First-principles data

* am-Ga2O3, O atom (bonded to 3 Ga; 2.75 Å from the defect) at interstitial H (charge +1; as a hydroxyl; nearest metals Ga at 2.4 Å, Ga at 2.7 Å, Ga at 3.1 Å, Ga at 3.3 Å and Ga at 3.3 Å): LAK on r2SCAN geometries (remark: such values missed their lab check; a learned potential made the glass) C_Q(¹⁷O) 5.77 MHz
* α-cristobalite SiO2(101) with 4.9 single silanols per nm², reaction OH* + NH3 → NH2* + H2O (surface group's replacement), 1.63 nm² cell: transition-state theory on HSE06-D3(BJ)//r2SCAN+rVV10 with a ωB97M-V cluster correction (remark: not checked against measurements; a higher saddle may lie on the way) log10 of the barrier-crossing rate in s⁻¹ per vacant site from the gas phase at 100 °C and 1 Torr -14.0, log10 of the barrier-crossing rate in s⁻¹ per vacant site from the gas phase at 200 °C and 1 Torr -10.7, log10 of the barrier-crossing rate in s⁻¹ per vacant site from the gas phase at 300 °C and 1 Torr -8.6, log10 of the barrier-crossing rate in s⁻¹ per vacant site from the gas phase at 400 °C and 1 Torr -7.1, log10(k_f/s⁻¹) at 100 °C starting from the adsorbed pre-reaction complex -12.7, log10(k_f/s⁻¹) at 200 °C starting from the adsorbed pre-reaction complex -7.7
* the gas-phase oxidative addition NbHCp2 + HCl → NbH2Cp2Cl: ωB97X-D3(BJ) q(Nb) (Hirshfeld, reactant 1) 0.39 e, length of the reacting Cl–H bond in the second reactant 1.28 Å, MBO(Cl–H) for the reacting bond in the second reactant 0.99, chlorine partial charge in reactant 2 (Hirshfeld scheme) -0.13 e
* a-In-Zn-O (cation ratio In:Zn = 1:5), O atom (bonded to 4 Zn; 2.73 Å from the defect) at an O vacancy holding two H (charge 0; as two H on metals; the missing O was bonded to 4 Zn; nearest metals Zn at 1.7 Å, Zn at 2.0 Å, Zn at 2.1 Å, Zn at 2.6 Å and In at 3.1 Å): LAK on r2SCAN geometries (remark: such values missed their lab check; a learned potential made the glass) C_Q(¹⁷O) 4.19 MHz